Relaxed structures from a DFT study of O on Se's site in MgZn3Se4 (P-43m)

They can include metastable forms and reference structures, such as a clean host or a free molecule. Learned potentials proposed many of the starting structures, and made any amorphous part.

A periodic cell (Mg6OSe23Zn18), relaxed in r2SCAN:
48
Lattice="-5.7376 -5.7376 5.7376 -5.7376 5.7376 5.7376 -5.7376 0 -11.4751" pbc="T T T"
Se -7.127 -1.386 -10.036
Zn -8.591 -0.067 -8.555
Se -7.141 1.465 -7.262
Se -10.006 -1.56 -7.122
Zn -8.584 2.884 -5.787
Mg -5.784 -0.038 -5.72
Mg -11.19 -5.454 -5.454
Zn -8.813 -3.097 -5.509
O -10.019 -4.293 -4.281
Se -12.86 -1.555 -4.27
Se -7.286 -1.552 -4.281
Se -10.008 1.484 -4.272
Zn -11.25 -3.093 -3.078
Zn -14.304 -0.064 -2.871
Zn -8.617 -0.014 -2.88
Zn -2.845 0.013 -2.83
Zn -11.521 2.882 -2.846
Se -7.28 -4.278 -1.555
Se -10.013 -1.556 -1.548
Se -4.28 -1.46 -1.466
Se -7.224 1.482 -1.484
Se -10.02 4.361 -1.547
Se -15.775 -1.382 -1.393
Se -13.014 1.467 -1.418
Mg -11.474 -0.041 -0.069
Zn -8.612 -2.888 -0.008
Mg -5.74 0.029 0.017
Zn -8.612 2.93 -0.045
Se -13.013 -1.389 1.45
Se -10.007 1.475 1.41
Se -10.031 -4.271 1.487
Se -7.195 -1.494 1.463
Se -4.258 1.467 1.525
Se -7.2 4.309 1.454
Zn -14.548 0.217 2.655
Zn -8.603 0.005 2.843
Zn -5.726 -2.909 2.88
Zn -11.516 -2.823 2.855
Zn -11.476 2.861 2.854
Zn -5.731 2.919 2.894
Se -7.126 -4.315 4.348
Se -9.999 -1.466 4.264
Se -7.204 1.482 4.257
Zn -8.588 -2.897 5.734
Mg -11.489 0.037 5.687
Mg -5.74 0.001 5.731
Zn -8.566 2.912 5.739
Se -9.962 1.457 7.185

A periodic cell (Mg6OSe23Zn18, charge +2), relaxed in r2SCAN:
48
Lattice="-5.7376 -5.7376 5.7376 -5.7376 5.7376 5.7376 -5.7376 0 -11.4751" pbc="T T T"
Se -7.452 1.46 -7.117
Zn -8.251 -2.517 -6.128
Mg -5.769 0.203 -5.764
Zn -8.711 2.948 -5.682
Mg -11.489 -0.001 -5.627
Mg -11.49 -5.605 -5.38
Se -7.122 -1.441 -4.329
Se -12.896 -1.567 -4.186
Se -10.019 1.529 -4.195
O -10.845 -4.899 -3.623
Zn -11.66 2.964 -3.152
Zn -8.626 -0.041 -2.892
Zn -11.598 -3.145 -2.806
Zn -14.321 -0.057 -2.834
Zn -2.797 -0.006 -2.761
Se -10.396 5.241 -2.418
Se -9.972 -1.661 -1.623
Se -7.058 -4.208 -1.469
Se -4.265 -1.481 -1.505
Se -12.823 1.502 -1.533
Se -7.172 1.456 -1.529
Se -15.783 -1.285 -1.282
Mg -11.318 -0.058 -0.16
Zn -8.571 -2.865 -0.006
Mg -5.688 -0.013 -0.004
Zn -8.151 2.506 0.381
Se -12.766 -1.529 1.364
Se -7.16 -1.497 1.449
Se -1.736 -1.441 1.365
Se -9.956 1.388 1.442
Se -9.886 -4.32 1.462
Se -4.34 1.547 1.499
Se -7.134 4.31 1.526
Zn -11.366 2.882 2.786
Zn -5.757 -2.95 2.865
Zn -11.323 -2.911 2.85
Zn -13.78 -0.135 2.949
Zn -8.516 -0.06 2.902
Zn -3.035 0.009 2.86
Zn -5.675 2.955 3.024
Se -9.948 -1.495 4.273
Se -4.36 -1.49 4.301
Se -7.161 1.449 4.296
Se -7.141 -4.28 4.379
Mg -11.381 -0.023 5.744
Zn -8.695 2.763 5.663
Zn -8.588 -2.879 5.777
Se -9.976 1.417 7.254

A periodic cell (Mg6OSe23Zn18, charge -2), relaxed in r2SCAN:
48
Lattice="-5.7376 -5.7376 5.7376 -5.7376 5.7376 5.7376 -5.7376 0 -11.4751" pbc="T T T"
Se -7.148 -1.392 -10.031
Se -7.204 1.449 -7.286
Se -9.995 -1.509 -7.199
Mg -5.802 -0.135 -5.822
Zn -8.591 2.838 -5.779
Mg -11.386 -5.373 -5.52
Zn -8.839 -3.823 -4.674
O -10.789 -3.807 -4.643
Se -4.247 1.339 -4.354
Se -7.292 -1.601 -4.307
Se -10.015 1.45 -4.298
Zn -11.533 -2.933 -3.135
Zn -5.763 -2.851 -2.863
Zn -8.593 -0.066 -2.933
Zn -2.831 -0.031 -2.89
Zn -5.652 2.725 -2.906
Zn -14.326 0.094 -2.776
Zn -11.482 2.863 -2.85
Se -10.032 -1.577 -1.591
Se -9.903 4.352 -1.621
Se -4.249 -1.458 -1.465
Se -7.204 1.425 -1.491
Se -12.955 1.533 -1.399
Se -15.776 -1.346 -1.347
Zn -8.612 -2.923 -0.076
Mg -11.483 -0.048 -0.098
Zn -8.62 2.916 -0.09
Mg -5.732 0.007 0.019
Se -12.777 -1.658 1.403
Se -7.256 -1.47 1.426
Se -10.024 1.492 1.402
Se -7.165 4.244 1.446
Se -4.274 1.52 1.468
Zn -14.104 0.124 2.55
Zn -8.615 0.046 2.817
Zn -5.749 -2.785 2.897
Zn -2.944 -0.061 2.885
Zn -5.69 2.935 2.933
Se -7.228 -4.266 4.226
Se -9.996 -1.48 4.211
Se -7.202 1.49 4.256
Se -12.814 1.438 4.355
Zn -8.582 -2.842 5.707
Mg -5.72 -0.05 5.681
Mg -11.37 -0.012 5.789
Zn -8.556 2.91 5.764
Se -7.317 -1.355 7.186
Se -9.986 1.533 7.238

A periodic cell (Mg6OSe23Zn18, charge -1, atomic moments summing to 0.5 μB), relaxed in r2SCAN with forces of up to 0.10 eV/Å left:
48
Lattice="-5.7376 -5.7376 5.7376 -5.7376 5.7376 5.7376 -5.7376 0 -11.4751" pbc="T T T"
Se -7.123 -1.388 -10.039
Zn -8.592 -0.048 -8.566
Se -7.169 1.474 -7.248
Se -9.994 -1.527 -7.146
Zn -8.582 2.877 -5.772
Mg -5.786 -0.037 -5.739
Zn -8.846 -3.121 -5.511
Mg -11.176 -5.437 -5.442
O -10.028 -4.292 -4.286
Se -12.886 -1.524 -4.258
Se -7.273 -1.54 -4.292
Se -10.004 1.472 -4.272
Zn -11.246 -3.117 -3.102
Zn -5.757 -2.872 -2.876
Zn -14.306 -0.046 -2.86
Zn -8.612 -0.03 -2.881
Zn -2.843 0.013 -2.847
Zn -11.503 2.876 -2.848
Se -7.259 -4.287 -1.533
Se -10.022 -1.535 -1.533
Se -4.277 -1.458 -1.467
Se -7.221 1.474 -1.486
Se -10.011 4.329 -1.522
Se -15.778 -1.387 -1.39
Se -12.99 1.48 -1.435
Mg -11.484 -0.038 -0.058
Zn -8.606 -2.879 -0.029
Mg -5.742 0.027 0.012
Zn -8.634 2.907 -0.038
Se -10.017 1.463 1.439
Se -10.012 -4.283 1.461
Se -7.203 -1.484 1.465
Se -12.988 -1.42 1.462
Se -4.258 1.48 1.499
Se -7.197 4.292 1.451
Zn -14.578 0.223 2.623
Zn -11.5 -2.847 2.833
Zn -5.729 -2.888 2.897
Zn -8.607 0.005 2.858
Zn -5.716 2.92 2.896
Se -7.137 -4.318 4.333
Se -10.005 -1.472 4.265
Se -7.2 1.483 4.266
Zn -8.572 -2.882 5.733
Mg -11.481 0.039 5.702
Mg -5.738 -0.01 5.737
Zn -8.564 2.918 5.753
Se -9.975 1.475 7.199

A periodic cell (Mg6OSe23Zn18, charge +1, atomic moments summing to 0.4 μB), relaxed in r2SCAN with forces of up to 0.35 eV/Å left:
48
Lattice="-5.7376 -5.7376 5.7376 -5.7376 5.7376 5.7376 -5.7376 0 -11.4751" pbc="T T T"
Se -7.347 1.42 -7.218
Zn -8.333 -2.587 -6.014
Mg -5.716 0.075 -5.815
Zn -8.742 2.854 -5.793
Mg -11.566 -5.549 -5.526
Se -7.126 -1.462 -4.311
Se -10.034 1.419 -4.279
Zn -11.803 -3.291 -3.291
Zn -2.885 -0.058 -2.88
Zn -8.494 0.065 -2.938
Zn -11.508 2.821 -2.936
O -10.045 -2.801 -2.778
Se -9.74 -1.521 -1.532
Se -4.299 -1.525 -1.52
Se -12.975 1.416 -1.517
Se -7.144 1.495 -1.513
Se -10.05 4.22 -1.495
Mg -11.503 -0.104 -0.123
Mg -5.72 -0.016 -0.031
Zn -8.586 2.831 -0.027
Zn -8.48 -2.914 0.059
Se -9.992 1.355 1.344
Se -9.964 -4.284 1.427
Se -12.959 -1.537 1.377
Se -7.225 4.252 1.439
Se -7.155 -1.471 1.486
Se -1.53 -1.493 1.489
Se -4.332 1.485 1.487
Zn -11.419 -2.879 2.797
Zn -11.409 2.778 2.764
Zn -5.788 -2.958 2.872
Zn -2.987 -0.053 2.854
Zn -8.588 -0.015 2.852
Zn -5.777 2.904 2.909
Zn -14.076 -0.315 3.109
Se -10.031 -1.458 4.206
Se -12.907 1.44 4.213
Se -7.279 -4.292 4.272
Se -4.366 -1.526 4.288
Se -7.217 1.449 4.269
Se -4.406 4.375 4.387
Zn -8.704 -2.879 5.697
Mg -11.46 -0.023 5.733
Zn -8.622 2.853 5.706
Mg -5.812 -0.049 5.783
Se -7.356 -1.477 7.194
Se -10.033 1.472 7.192
Zn -8.75 -0.041 8.616

A periodic cell (Mg6OSe23Zn18), relaxed in r2SCAN with forces of up to 0.10 eV/Å left:
48
Lattice="-5.7376 -5.7376 5.7376 -5.7376 5.7376 5.7376 -5.7376 0 -11.4751" pbc="T T T"
Se -7.148 -1.415 -10.037
Zn -8.575 0.013 -8.626
Se -7.175 1.45 -7.198
Zn -8.331 -2.645 -6.021
Zn -8.57 2.902 -5.77
Mg -11.486 -0.005 -5.703
Mg -5.72 0.014 -5.686
Mg -11.21 -5.479 -5.392
Se -9.978 1.478 -4.291
Se -12.83 -1.587 -4.238
Se -7.21 -1.497 -4.242
O -10.236 -4.52 -4.015
Zn -11.251 -3.198 -2.999
Zn -8.651 -0.01 -2.852
Zn -11.448 2.889 -2.904
Zn -2.833 0.006 -2.808
Se -7.294 -4.298 -1.535
Se -10.025 -1.566 -1.53
Se -4.281 -1.477 -1.461
Se -12.896 1.41 -1.524
Se -7.222 1.464 -1.472
Se -10.025 4.307 -1.468
Se -15.772 -1.371 -1.374
Zn -8.594 -2.875 0
Mg -11.462 -0.081 -0.006
Mg -5.725 0.024 0.02
Zn -8.609 2.893 -0.01
Se -9.991 1.445 1.44
Se -9.995 -4.241 1.525
Se -7.176 -1.492 1.473
Se -13.044 -1.38 1.504
Se -4.257 1.509 1.488
Se -7.203 4.292 1.476
Zn -14.649 0.193 2.732
Zn -5.728 -2.954 2.855
Zn -11.529 -2.82 2.868
Zn -8.589 -0.016 2.867
Zn -11.463 2.799 2.883
Zn -5.716 2.926 2.913
Se -4.294 -1.463 4.242
Se -10 -1.467 4.275
Se -7.186 1.468 4.267
Se -7.106 -4.323 4.363
Zn -8.557 -2.87 5.723
Mg -11.506 0.019 5.696
Zn -8.567 2.894 5.735
Se -9.96 1.433 7.176
Zn -8.585 -0.11 8.568

A periodic cell (Mg6OSe23Zn18), relaxed in r2SCAN with forces of up to 0.14 eV/Å left:
48
Lattice="-5.7376 -5.7376 5.7376 -5.7376 5.7376 5.7376 -5.7376 0 -11.4751" pbc="T T T"
Se -7.185 1.491 -7.25
Zn -8.49 -2.763 -5.895
Zn -8.588 2.933 -5.802
Mg -5.77 0.025 -5.727
Mg -11.22 -5.436 -5.428
Se -12.865 -1.547 -4.266
Se -7.253 -1.479 -4.262
Se -10.008 1.511 -4.311
O -10.178 -4.403 -4.132
Zn -11.252 -3.142 -3.053
Zn -8.669 0.024 -2.875
Zn -11.487 2.925 -2.916
Zn -2.86 0.046 -2.834
Se -7.306 -4.262 -1.562
Se -10.044 -1.533 -1.557
Se -4.302 -1.439 -1.482
Se -12.952 1.461 -1.52
Se -7.242 1.502 -1.498
Se -10.042 4.356 -1.519
Se -15.797 -1.343 -1.399
Zn -8.621 -2.853 -0.025
Mg -11.482 -0.035 -0.049
Mg -5.756 0.055 0
Zn -8.627 2.943 -0.045
Se -7.209 -1.462 1.45
Se -1.423 -1.37 1.411
Se -10.017 1.487 1.408
Se -10.031 -4.226 1.485
Se -13.048 -1.35 1.458
Se -4.28 1.525 1.48
Se -7.225 4.33 1.45
Zn -14.637 0.248 2.677
Zn -5.753 -2.915 2.837
Zn -11.547 -2.789 2.832
Zn -8.618 0.025 2.841
Zn -2.864 0.016 2.855
Zn -11.482 2.848 2.858
Zn -5.744 2.951 2.886
Se -10.025 -1.438 4.247
Se -7.213 1.501 4.244
Se -7.136 -4.287 4.34
Se -4.313 -1.463 4.254
Zn -8.591 -2.842 5.708
Mg -5.773 0.025 5.744
Mg -11.521 0.052 5.674
Zn -8.586 2.929 5.714
Se -9.979 1.472 7.158
Zn -8.601 -0.069 8.557

A periodic cell (Mg12OSe47Zn36), relaxed in r2SCAN:
96
Lattice="5.7376 11.4751 5.7376 5.7376 5.7376 -11.4751 -5.7376 11.4751 -5.7376" pbc="T T T"
Se 4.257 12.961 -12.953
Se 1.46 15.826 -13.028
Mg -0.002 11.469 -11.469
Zn 2.843 14.392 -11.515
Mg -0.018 17.185 -11.466
Zn 2.864 20.074 -11.482
Se 4.364 9.914 -10.018
Se 1.473 12.948 -9.996
Se -1.489 15.723 -9.977
Se 4.258 15.754 -10.014
Se 1.457 18.672 -10.008
Se 4.269 21.463 -10.013
Zn 5.984 8.398 -8.804
Zn 2.93 11.428 -8.637
Zn 5.741 14.356 -8.616
Zn 2.849 17.203 -8.601
Zn 8.649 17.214 -8.561
Zn 5.733 20.063 -8.6
Zn 2.868 22.943 -8.62
Zn 8.599 22.947 -8.612
Zn 5.722 25.84 -8.624
Zn -0.046 14.311 -8.546
Se 4.366 7.188 -7.295
Se 7.209 9.93 -7.281
Se 1.497 9.988 -7.226
Se 4.285 12.933 -7.219
Se 1.452 15.734 -7.19
Se 7.209 15.754 -7.204
Se 4.251 18.672 -7.195
Se 1.468 21.474 -7.213
Se 7.21 21.469 -7.202
Se 4.272 24.419 -7.218
Se -1.557 12.927 -7.108
Zn 2.927 8.573 -5.784
Mg 0.007 11.449 -5.755
Mg 5.766 11.438 -5.783
Zn 8.627 20.058 -5.751
Mg 0.006 5.729 -5.738
Zn 2.876 14.329 -5.747
Zn 8.658 14.398 -5.746
Mg -0.046 17.174 -5.708
Mg 5.735 17.212 -5.731
Zn 2.843 20.066 -5.721
Zn 2.863 25.804 -5.738
Mg -5.449 11.762 -5.451
Zn -3.067 14.135 -5.488
Se 1.477 7.211 -4.265
Se 4.285 9.997 -4.286
Se -1.555 10.089 -4.276
O -4.278 12.926 -4.279
Se 1.467 12.935 -4.28
Se 7.239 12.948 -4.314
Se -1.543 15.668 -4.264
Se 4.261 15.737 -4.27
Se 10.099 15.83 -4.316
Se 7.212 18.671 -4.269
Se 4.254 21.472 -4.256
Se 1.423 18.685 -4.235
Zn -3.068 11.709 -3.067
Zn 5.728 8.591 -2.861
Zn -0.043 8.654 -2.894
Zn 2.875 11.467 -2.888
Zn -0.006 14.336 -2.872
Zn 5.753 14.329 -2.894
Zn -2.865 17.209 -2.863
Zn 2.855 17.206 -2.868
Zn 8.634 17.19 -2.884
Zn 5.735 20.066 -2.871
Zn 2.836 5.69 -2.808
Zn -0.01 20.135 -2.816
Zn 2.853 22.928 -2.841
Se 4.255 7.195 -1.452
Se 1.459 10.017 -1.482
Se -1.539 12.936 -1.538
Se 4.28 12.935 -1.486
Se 1.461 15.725 -1.468
Se 7.219 15.734 -1.485
Se -1.468 18.68 -1.467
Se 4.257 18.68 -1.462
Se 1.459 4.175 -1.373
Se 1.423 21.567 -1.377
Mg -0.011 5.74 -0.013
Zn 2.858 8.619 0.002
Mg -0.031 11.49 -0.031
Mg 5.743 11.473 -0.002
Zn 2.874 14.325 -0.005
Mg 0.001 17.207 0.001
Zn 2.85 20.101 -0.015
Se 1.467 7.208 1.467
Se 4.268 10.017 1.473
Se 1.478 12.925 1.479
Se 7.202 12.934 1.477
Se 4.271 15.731 1.474
Se 1.462 18.683 1.463
Zn 5.722 14.322 2.893
Se 4.355 12.9 4.356

A periodic cell (Mg6OSe23Zn18), relaxed in HSE06:
48
Lattice="-5.7376 -5.7376 5.7376 -5.7376 5.7376 5.7376 -5.7376 0 -11.4751" pbc="T T T"
Se -7.13 -1.384 -10.035
Zn -8.591 -0.062 -8.555
Se -7.136 1.464 -7.259
Se -10.003 -1.559 -7.124
Zn -8.585 2.884 -5.788
Mg -5.784 -0.043 -5.723
Mg -11.19 -5.462 -5.454
Zn -8.814 -3.096 -5.51
O -10.027 -4.296 -4.287
Se -12.862 -1.553 -4.269
Se -7.286 -1.55 -4.283
Se -10.015 1.482 -4.278
Zn -11.251 -3.091 -3.08
Zn -14.305 -0.06 -2.871
Zn -8.618 -0.01 -2.88
Zn -2.845 0.017 -2.829
Zn -11.522 2.885 -2.848
Se -10.014 -1.556 -1.55
Se -7.273 -4.281 -1.55
Se -4.28 -1.459 -1.463
Se -7.218 1.479 -1.479
Se -10.021 4.361 -1.549
Se -15.773 -1.38 -1.395
Se -13.009 1.466 -1.415
Mg -11.475 -0.046 -0.071
Zn -8.612 -2.885 -0.008
Mg -5.739 0.024 0.019
Zn -8.612 2.933 -0.045
Se -13.014 -1.387 1.447
Se -10.013 1.472 1.405
Se -10.037 -4.274 1.482
Se -7.194 -1.493 1.466
Se -4.263 1.466 1.522
Se -7.199 4.309 1.457
Zn -14.548 0.22 2.654
Zn -8.602 0.009 2.844
Zn -5.725 -2.907 2.882
Zn -11.516 -2.819 2.855
Zn -11.476 2.865 2.854
Zn -5.73 2.922 2.896
Se -9.999 -1.465 4.267
Se -7.197 1.479 4.263
Se -7.118 -4.318 4.353
Zn -8.587 -2.897 5.735
Mg -11.488 0.032 5.689
Mg -5.739 -0.007 5.73
Zn -8.565 2.913 5.74
Se -9.967 1.456 7.183

A periodic cell (Mg6OSe23Zn18, charge +2), relaxed in HSE06 with forces of up to 0.22 eV/Å left:
48
Lattice="-5.7376 -5.7376 5.7376 -5.7376 5.7376 5.7376 -5.7376 0 -11.4751" pbc="T T T"
Se -7.447 1.45 -7.12
Zn -8.253 -2.516 -6.127
Mg -5.769 0.2 -5.76
Zn -8.707 2.952 -5.689
Mg -11.501 0.007 -5.63
Mg -11.491 -5.602 -5.382
Se -7.115 -1.437 -4.324
Se -12.896 -1.554 -4.193
Se -10.012 1.518 -4.206
O -10.849 -4.896 -3.628
Zn -11.659 2.946 -3.148
Zn -8.624 -0.041 -2.89
Zn -11.598 -3.136 -2.813
Zn -14.321 -0.05 -2.828
Zn -2.792 -0.007 -2.763
Se -10.413 5.254 -2.429
Se -9.965 -1.666 -1.618
Se -7.044 -4.206 -1.461
Se -4.267 -1.474 -1.498
Se -12.813 1.487 -1.515
Se -7.172 1.454 -1.532
Se -15.797 -1.279 -1.282
Mg -11.306 -0.068 -0.158
Zn -8.563 -2.87 0
Mg -5.693 -0.011 -0.004
Zn -8.151 2.504 0.382
Se -12.754 -1.53 1.359
Se -1.724 -1.432 1.366
Se -9.957 1.381 1.442
Se -9.887 -4.326 1.463
Se -7.152 -1.496 1.45
Se -4.35 1.548 1.497
Se -7.125 4.315 1.52
Zn -11.36 2.884 2.785
Zn -5.756 -2.956 2.865
Zn -11.323 -2.914 2.852
Zn -13.776 -0.121 2.941
Zn -8.521 -0.065 2.899
Zn -3.047 0.009 2.86
Zn -5.682 2.957 3.027
Se -9.953 -1.493 4.275
Se -4.378 -1.483 4.312
Se -7.174 1.447 4.292
Se -7.142 -4.286 4.381
Mg -11.378 -0.026 5.744
Zn -8.695 2.769 5.666
Zn -8.59 -2.88 5.777
Se -9.978 1.408 7.247

A periodic cell (Mg6OSe23Zn18, charge -2), relaxed in HSE06 with forces of up to 0.12 eV/Å left:
48
Lattice="-5.7376 -5.7376 5.7376 -5.7376 5.7376 5.7376 -5.7376 0 -11.4751" pbc="T T T"
Se -7.132 -1.393 -10.025
Se -7.205 1.441 -7.286
Se -9.975 -1.518 -7.172
Mg -5.805 -0.132 -5.827
Zn -8.584 2.84 -5.782
Mg -11.392 -5.375 -5.519
Zn -8.848 -3.815 -4.67
O -10.797 -3.811 -4.642
Se -4.256 1.331 -4.361
Se -7.288 -1.6 -4.336
Se -10.003 1.448 -4.3
Zn -11.534 -2.94 -3.134
Zn -5.763 -2.843 -2.878
Zn -8.585 -0.075 -2.94
Zn -2.832 -0.022 -2.891
Zn -5.657 2.721 -2.904
Zn -14.313 0.098 -2.766
Zn -11.478 2.853 -2.846
Se -10.033 -1.576 -1.593
Se -9.916 4.353 -1.615
Se -4.252 -1.454 -1.467
Se -7.215 1.423 -1.487
Se -12.959 1.553 -1.382
Se -15.776 -1.34 -1.337
Zn -8.62 -2.929 -0.08
Mg -11.484 -0.045 -0.109
Zn -8.631 2.913 -0.089
Mg -5.732 0.009 0.016
Se -12.771 -1.651 1.399
Se -7.262 -1.466 1.409
Se -10.028 1.481 1.399
Se -7.171 4.243 1.448
Se -4.269 1.514 1.468
Zn -14.107 0.117 2.563
Zn -8.615 0.045 2.817
Zn -5.738 -2.766 2.895
Zn -2.942 -0.07 2.887
Zn -5.688 2.934 2.938
Se -7.213 -4.263 4.221
Se -10.011 -1.475 4.21
Se -12.81 1.441 4.349
Se -7.207 1.492 4.266
Zn -8.586 -2.845 5.699
Mg -5.713 -0.05 5.681
Mg -11.373 -0.012 5.793
Zn -8.558 2.918 5.771
Se -7.314 -1.357 7.179
Se -9.983 1.526 7.246

A periodic cell (Mg6OSe23Zn18, charge -1, net moment 1 μB), relaxed in HSE06 with forces of up to 0.14 eV/Å left:
48
Lattice="-5.7376 -5.7376 5.7376 -5.7376 5.7376 5.7376 -5.7376 0 -11.4751" pbc="T T T"
Se -7.126 -1.386 -10.038
Zn -8.592 -0.044 -8.566
Se -7.163 1.473 -7.245
Se -9.991 -1.525 -7.148
Zn -8.583 2.877 -5.772
Mg -5.787 -0.042 -5.741
Zn -8.847 -3.12 -5.512
Mg -11.176 -5.445 -5.442
O -10.035 -4.295 -4.292
Se -12.888 -1.522 -4.256
Se -7.273 -1.538 -4.295
Se -10.012 1.469 -4.277
Zn -11.247 -3.114 -3.104
Zn -5.757 -2.868 -2.876
Zn -14.306 -0.041 -2.859
Zn -8.613 -0.027 -2.881
Zn -11.504 2.879 -2.85
Zn -2.843 0.016 -2.846
Se -7.253 -4.29 -1.528
Se -10.023 -1.535 -1.535
Se -4.277 -1.456 -1.464
Se -7.215 1.471 -1.48
Se -10.012 4.329 -1.525
Se -15.775 -1.386 -1.391
Se -12.985 1.479 -1.433
Mg -11.485 -0.043 -0.061
Zn -8.606 -2.876 -0.029
Mg -5.741 0.022 0.014
Zn -8.634 2.909 -0.038
Se -10.023 1.46 1.434
Se -10.018 -4.285 1.456
Se -7.201 -1.483 1.468
Se -12.988 -1.419 1.459
Se -4.263 1.479 1.496
Se -7.196 4.293 1.453
Zn -14.578 0.226 2.622
Zn -11.5 -2.843 2.833
Zn -5.728 -2.886 2.899
Zn -8.607 0.009 2.859
Zn -5.715 2.922 2.898
Se -7.13 -4.32 4.339
Se -10.005 -1.471 4.268
Se -7.192 1.48 4.272
Zn -8.571 -2.881 5.733
Mg -11.48 0.034 5.704
Mg -5.738 -0.018 5.736
Zn -8.563 2.918 5.754
Se -9.98 1.474 7.197

A periodic cell (Mg6OSe23Zn18, charge +1, net moment 1 μB), relaxed in HSE06:
48
Lattice="-5.7376 -5.7376 5.7376 -5.7376 5.7376 5.7376 -5.7376 0 -11.4751" pbc="T T T"
Se -7.341 1.407 -7.218
Zn -8.345 -2.595 -6.007
Mg -5.722 0.068 -5.809
Zn -8.734 2.853 -5.801
Mg -11.57 -5.561 -5.535
Se -7.122 -1.464 -4.307
Se -10.031 1.418 -4.289
Zn -11.767 -3.3 -3.29
Zn -2.886 -0.051 -2.882
Zn -8.484 0.08 -2.946
Zn -11.506 2.822 -2.941
O -10.038 -2.767 -2.748
Se -9.733 -1.518 -1.535
Se -4.302 -1.522 -1.514
Se -12.972 1.41 -1.512
Se -7.148 1.502 -1.503
Se -10.056 4.229 -1.494
Mg -11.502 -0.115 -0.132
Mg -5.722 -0.012 -0.033
Zn -8.6 2.833 -0.022
Zn -8.472 -2.915 0.064
Se -9.998 1.345 1.34
Se -9.97 -4.285 1.422
Se -12.959 -1.53 1.371
Se -7.227 4.252 1.436
Se -7.147 -1.465 1.485
Se -1.534 -1.49 1.486
Se -4.331 1.48 1.478
Zn -11.428 -2.88 2.797
Zn -11.403 2.778 2.766
Zn -5.788 -2.96 2.872
Zn -8.59 -0.017 2.851
Zn -2.994 -0.048 2.859
Zn -5.777 2.896 2.904
Zn -14.075 -0.298 3.107
Se -10.042 -1.455 4.211
Se -12.905 1.451 4.219
Se -7.277 -4.298 4.273
Se -4.379 -1.519 4.297
Se -7.223 1.449 4.269
Se -4.412 4.371 4.385
Zn -8.7 -2.878 5.691
Mg -11.469 -0.022 5.733
Zn -8.629 2.847 5.713
Mg -5.823 -0.04 5.781
Se -7.34 -1.488 7.185
Se -10.036 1.457 7.195
Zn -8.734 -0.052 8.613

A periodic cell (Mg6OSe23Zn18, charge +2), relaxed in DD-RSH-CAM:
48
Lattice="-5.7376 -5.7376 5.7376 -5.7376 5.7376 5.7376 -5.7376 0 -11.4751" pbc="T T T"
Mg -5.762 0.127 -11.095
Se -7.45 1.455 -7.125
Zn -8.262 -2.527 -6.113
Mg -5.767 0.207 -5.785
Zn -8.71 2.953 -5.684
Mg -11.507 0.006 -5.63
Se -7.091 -1.425 -4.341
Se -12.889 -1.552 -4.189
Se -10.025 1.507 -4.209
O -10.849 -4.918 -3.623
Zn -11.649 2.952 -3.13
Zn -8.617 -0.048 -2.904
Zn -11.584 -3.153 -2.83
Zn -14.314 -0.05 -2.815
Zn -2.786 0.002 -2.757
Se -10.415 5.273 -2.439
Se -9.966 -1.671 -1.628
Se -4.273 -1.461 -1.493
Se -7.171 1.444 -1.535
Se -12.804 1.482 -1.504
Se -15.806 -1.26 -1.258
Mg -11.298 -0.078 -0.17
Zn -8.556 -2.874 -0.005
Mg -5.695 -0.006 -0.007
Zn -8.159 2.513 0.372
Se -12.744 -1.524 1.342
Se -9.891 -4.339 1.446
Se -7.147 -1.488 1.443
Se -1.731 -1.437 1.378
Se -9.966 1.374 1.427
Se -4.366 1.549 1.495
Se -7.128 4.331 1.506
Zn -11.328 -2.923 2.841
Zn -11.357 2.886 2.782
Zn -5.76 -2.957 2.869
Zn -13.77 -0.124 2.94
Zn -8.525 -0.064 2.9
Zn -3.062 0.007 2.865
Zn -5.685 2.977 3.032
Se -9.966 -1.492 4.274
Se -4.389 -1.487 4.327
Se -7.165 1.447 4.296
Se -12.765 1.525 4.287
Se -7.132 -4.29 4.404
Mg -11.369 -0.023 5.748
Zn -8.7 2.772 5.664
Zn -8.596 -2.876 5.781
Se -9.975 1.405 7.253

A periodic cell (Mg6OSe23Zn18, charge +1, net moment 1 μB), relaxed in DD-RSH-CAM with forces of up to 0.34 eV/Å left:
48
Lattice="-5.7376 -5.7376 5.7376 -5.7376 5.7376 5.7376 -5.7376 0 -11.4751" pbc="T T T"
Se -7.318 1.409 -7.216
Zn -8.385 -2.637 -5.955
Mg -5.723 0.059 -5.808
Zn -8.728 2.851 -5.8
Mg -11.553 -5.587 -5.555
Se -7.115 -1.459 -4.309
Se -10.042 1.411 -4.295
Zn -11.736 -3.293 -3.282
Zn -2.886 -0.048 -2.878
Zn -8.482 0.079 -2.949
Zn -11.511 2.822 -2.934
O -10.022 -2.749 -2.733
Se -9.741 -1.524 -1.543
Se -4.307 -1.517 -1.508
Se -12.973 1.403 -1.497
Se -7.141 1.498 -1.497
Se -10.065 4.244 -1.499
Mg -11.502 -0.135 -0.152
Mg -5.722 -0.011 -0.034
Zn -8.605 2.837 -0.03
Zn -8.47 -2.915 0.063
Se -10.011 1.333 1.318
Se -9.979 -4.29 1.415
Se -12.962 -1.516 1.362
Se -7.227 4.26 1.427
Se -7.137 -1.457 1.482
Se -1.526 -1.478 1.486
Se -4.335 1.472 1.478
Zn -11.434 -2.873 2.796
Zn -8.592 -0.013 2.846
Zn -11.402 2.775 2.764
Zn -5.786 -2.959 2.874
Zn -2.995 -0.051 2.87
Zn -5.781 2.898 2.901
Zn -14.119 -0.252 3.064
Se -10.044 -1.448 4.218
Se -12.9 1.447 4.223
Se -7.267 -4.303 4.288
Se -4.384 -1.521 4.315
Se -7.218 1.445 4.274
Se -4.41 4.367 4.381
Zn -8.699 -2.875 5.696
Mg -11.473 -0.024 5.73
Zn -8.627 2.853 5.716
Mg -5.824 -0.038 5.778
Se -7.319 -1.486 7.191
Se -10.04 1.449 7.185
Zn -8.727 -0.049 8.616
